Calculated properties

Q: What does r²SCAN give for Cl substituting for S in NiAs-type NbS (P63/mmc) (1 in 18)?
A: The lattice parameter a is 3.308 Å, the lattice constant c is 6.647 Å, the doped-site bond distance d_avg, averaged over the 6 nearest neighbours is 2.727 Å and the per-atom volume change ΔV/V0 is 0.939 %.

Q: What does HSE give for the (11-20) surface of NbAuAl (P-6m2, no. 187) (thickness t = 8.7 Å)?
A: The near-Fermi-level density of states (DOS, window half-width ≈ 0.2 eV) is 0.333 states/eV per atom.

Task: estimate the GGA-PBEsol result for In4GaAs5 (I-4m2, no. 119).
Answer: frequency of the lowest Γ-point optical mode (negative values denote imaginary frequencies) 42.22 cm⁻¹

Q: What does WC give for Sr2Pd4P3 (I-4m2, no. 119)?
A: The near-Fermi-level density of states (DOS, window half-width ≈ 0.4 eV) is 0.444 states/eV per atom.

Task: estimate the r²SCAN result for Ba incorporated on the Cs sublattice (18-fold site) in Cs2PdBi2 (C2/c, no. 15) (on 1 of 12 sublattice sites).
Answer: substitution energy -0.20 eV

Q: What does r2SCAN+rVV10 give for a sheet of Pt3NiO8 (R-3m, no. 166) (2L)?
A: The average nearest-neighbor distance is 1.947 Å, the out-of-plane distance between the outermost atoms is 6.272 Å and the average interlayer distance d is 4.293 Å.

Q: What does WC give for the (1 0 0) surface of ScPtCu (I4mm, no. 107) (thickness t = 8.4 Å) (remark: doubtful: it includes the strain energy of another functional's geometry)?
A: The γ_surf is 2.08 J/m^2.

Task: estimate the PET-OMat-S (machine-learned potential) result for MnFeCo2Ni6 (P21/m, no. 11).
Answer: GH 84.86 GPa, Young's modulus (Voigt–Reuss–Hill average) 219.9 GPa, max. Γ phonon freq. (computed cell) 290.9 cm⁻¹, ΔH_mix relative to MnFe3Ni6 (P21/m) and MnCo3Ni6 (P21/m) -6.763 meV per atom, isotropic Poisson ratio (VRH) 0.296 and polycrystalline longitudinal sound velocity 5.812 km s⁻¹

Task: estimate the r2SCAN+SOC result for the (10-10) surface of Hf4CN3 (P-3m1, no. 164) (thickness t = 13.6 Å).
Answer: vacuum work function 3.58 eV

Q: What does r2SCAN+SOC give for a neutral Pd monovacancy in Ti4PdS8 (F-43m, no. 216) (52-atom host supercell, chemical potentials taken from the elemental phases)?
A: The formation energy E_f is 0.11 eV.

Task: estimate the GGA-PBEsol result for Y3InIr4O14 (R-3m, no. 166).
Answer: bulk modulus B 213 GPa

Task: estimate the DD-RSH-CAM result for a neutral Y vacancy in YMnGeO5 (P-1) (32-atom cell) (remark: doubtful).
Answer: calculated largest energy gap near the Fermi level 2.292 eV

Task: estimate the BEEF-vdW result for Y3Pt2Ni (P21/m).
Answer: near-Fermi-level density of states (DOS, window half-width ≈ 0.4 eV) 0.657 states/eV per atom

Q: What does GGA-PBEsol give for Eu incorporated on the Tm sublattice in TmH3 (P63/mmc, no. 194) (on 1 of 6 sublattice sites)?
A: The near-Fermi-level density of states (DOS, window half-width ≈ 0.4 eV) is 1.401 states/eV per atom, the spin polarization near the Fermi level is -63.84 %, the total magnetization of the cell is 14.92 Bohr magnetons and the maximum local spin moment is 6.005 Bohr magnetons.

Task: estimate the r²SCAN result for HfMn4As2 (P42/mnm).
Answer: calculated E_gap 0.00 eV

Task: estimate the DD-r2SCANH result for Cu substituting for Zn in CsAuZnTe2 (C2/m) (1 in 6).
Answer: calculated largest energy gap near the Fermi level 1.668 eV, total magnetization of the cell 1 Bohr magnetons and maximum local spin moment 0.229 Bohr magnetons